Calculated properties

[GGA-PBE] RuSr2NaO6 [P2_1/c]: largest atom-resolved magnetic moment = 0.48 μB, saturation magnetic polarisation J_s = 0.08 T, absolute spin polarisation at the Fermi level = 96 %, E(lowest non-FM order) − E(FM) = 15 meV per magnetic atom
[r²SCAN] CuCrO5P [C2/c]: volume = 10.5 Å³/atom
[r2SCAN+rVV10] InHgCuI6 [C2]: volume = 43.4 Å³/atom
[r2SCAN+U] V2O3F [Imma]: largest atom-resolved magnetic moment = 1.47 μB, saturation magnetic polarisation J_s = 0.55 T, E(lowest non-FM order) − E(FM) = 12 meV per magnetic atom
[r²SCAN] RuBa2H4 [I4/mmm]: volume = 17.6 Å³/atom
[r²SCAN] NiKF2 [P4/mmm]: volume = 14.8 Å³/atom
[r2SCAN+U] TaCo2Li3O6 [Fddd]: maximum altermagnetic spin splitting = 0.21 eV, mean altermagnetic spin-splitting energy ⟨ΔE⟩ = 0.039 eV, stabilization energy of the best altermagnetic state over the best non-altermagnetic state = 3.2 meV per magnetic atom
[PBEsol+DMFT at 600 K, paramagnetic] FeZnO3 [R3], double counting: following, kelvin: 600: DMFT spectral gap in the paramagnetic state = 0.9 eV, largest dynamically screened local magnetic moment along a single axis in the paramagnetic phase (DMFT) = 4.5 μB, largest instantaneous local magnetic moment along one axis from DMFT = 4.53 μB